Within N12, β-cristobalite SiO2 (I-42d, tetragonal) (shear strain of +1.5% between the [110] and [001] directions) is found to have an elastic strain energy of 0.150 meV atom⁻¹ and a σ_shear of 0.510 GPa.